Calculated properties

β-Si3N4 (P63/m), C on Si's site, charge -1, spin 1/2, about C1 symmetry, nucleus: Si with 4 N at 1.72 to 1.75 Å, 2.72 Å from the atom with the most spin by DD-PBE0 on HSE06 geometries (remark: this charge is never the stable one) => N↑ − N↓ in the atom's Voronoi cell 0.014 electrons
4H-SiC (P63mc), F on C's site next to N on C's site, 4H polytype, charge -1, spin 1/2, on the hexagonal site of C and the quasi-cubic site of C, about C1 symmetry, nucleus: C with 4 Si at 1.85 to 1.92 Å, 3.68 Å from the atom with the most spin by r2SCAN on HSE06 geometries => N↑ − N↓ in the atom's Voronoi cell 0.025 electrons
monoclinic HfO2 (P21/c), interstitial Ru atom, charge -1, spin 1/2, about C1 symmetry, nucleus: Hf with 7 O at 2.11 to 2.29 Å and 1 Ru at 2.72 Å, 2.72 Å from the atom with the most spin by PBEsol on HSE06 geometries (remark: this charge is never the stable one) => N↑ − N↓ in the atom's Voronoi cell -0.008 electrons
diamond cubic Si (Fd-3m), Cr on Si's site, charge -1, spin 3/2, about C3v symmetry, nucleus: Si with 3 Si at 2.32 Å and 1 Cr at 2.43 Å, 2.43 Å from the atom with the most spin by DD-PBE0 on HSE06 geometries => N↑ − N↓ in the atom's Voronoi cell 0.014 electrons
sinoite (Si2N2O), complex formed by an O vacancy and an interstitial H atom, charge -2, spin 1/2, about C1 symmetry, nucleus: Si with 3 N at 1.79 to 1.83 Å and 1 Si at 2.29 Å, 2.29 Å from the atom with the most spin by HSE06 => N↑ − N↓ in the atom's Voronoi cell 0.227 electrons, Ns↑ − Ns↓ in the atom's PAW sphere 0.013 electrons, net p-electron spin within the atom's projector augmented-wave sphere 0.044 electrons, d contribution to the site's PAW-sphere spin magnetisation 0.023 electrons
zinc blende SiGe, complex formed by a B atom occupying a Ge lattice site and a Si vacancy, an ordered alloy, charge 0, spin 1/2, about Cs symmetry, nucleus: Ge with 3 Si at 2.39 to 2.40 Å, with the most spin by DD-PBE0 on HSE06 geometries => N↑ − N↓ in the atom's Voronoi cell 0.378 electrons
α-quartz SiO2 (P3221), C on O's site next to Ga on Si's site, charge 0, spin 1/2, about C1 symmetry, nucleus: Si with 4 O at 1.61 to 1.64 Å, 2.91 Å from the atom with the most spin by r2SCAN on HSE06 geometries => N↑ − N↓ in the atom's Voronoi cell 0.011 electrons
zinc-blende InP (F-43m), O on P's site, charge 0, spin 1/2, about Td symmetry, nucleus: In with 4 P at 2.56 to 2.58 Å, 6.38 Å from the atom with the most spin, mean of 12 alike by DD-PBE0 on HSE06 geometries => N↑ − N↓ in the atom's Voronoi cell 0.008 electrons